Cs5Nb2S4Cl9 (Immm), Zr substituting for Nb, 1 in 4 by HSE06 -> calculated largest spacing between adjacent energy levels near the Fermi level 1.868 eV, calculated highest occupied to lowest unoccupied eigenvalue gap 1.868 eV, cell spin magnetic moment 1 Bohr magnetons, largest atomic spin magnetic moment 0.626 Bohr magnetons
manganese sulfide (Cmc2₁, No. 36), point defect Sb_S, sublattice concentration 1/16 by r2SCAN (remark: doubtful) -> cell spin magnetic moment 0.261 Bohr magnetons, largest atomic spin magnetic moment 4.129 Bohr magnetons